Calculated properties

## dimerized Si(100)-(2×1) with one terminal Si-H bond per dimer atom, etch step (*Si)2(*SiH)Si(OCH3) + HCl(g) → (*Si)2SiCl(OCH3) + *SiH2 (HCl breaking the Si-Si dimer bond), 1.18 nm² cell
r2SCAN+rVV10 results
zero-point energy term ΔZPE in the reaction barrier from the adsorbed state: -0.09 eV
zero-point energy difference, transition state minus isolated reactants: -0.04 eV
ZPE correction to E_ads (before reaction): 0.05 eV
ZPE correction to the reaction energy (separated reactants → product): 0.07 eV

## otherwise clean InSb(110), reaction H2(g) + Cl* → H* + HCl(g) (exchange with a surface group; the molecule's H atom bonds to the surface group's Cl atom, and the rest of the molecule stays on the surface) at a surface In atom, a neighbouring Sb bears H, 1.80 nm² cell
r2SCAN+rVV10 results
ZPE shift of the forward reaction barrier, from the adsorbed state: 0.01 eV
zero-point vibrational contribution to the energy of the activated complex, relative to the separated reactants: 0.08 eV
ΔZPE_ads before reaction: 0.06 eV
zero-point energy correction to the reaction energy from the separated reactants to the separated products: 0.04 eV

## hydroxylated m-ZrO₂ ((-111)) with surface densities of 2.3 terminal OH, 2.3 bridging OH and 2.3 H₂O per nm², reaction O-H* + Sn(NMe2)4 → O-Sn(NMe2)3* + HNMe2 (first ligand exchange), 1.33 nm² cell
r2SCAN+rVV10 results
ZPE shift of the forward reaction barrier, from the adsorbed state: -0.08 eV
zero-point vibrational contribution to the energy of the activated complex, relative to the separated reactants: -0.05 eV
ΔZPE_ads before reaction: 0.03 eV
zero-point energy correction to the reaction energy from the separated reactants to the separated products: -0.02 eV

## clean Ge(001)-2×1, reaction SnH4(g) → SnH3* + H* (dissociative adsorption; SnH3 goes to the Sn atom and H to the Ge atom) at the two atoms of one dimer (bare Ge and bare Sn), 2.56 nm² cell
r2SCAN+rVV10 results
ZPE shift of the forward reaction barrier, from the adsorbed state: -0.02 eV
zero-point vibrational contribution to the energy of the activated complex, relative to the separated reactants: 0.01 eV
ΔZPE_ads before reaction: 0.02 eV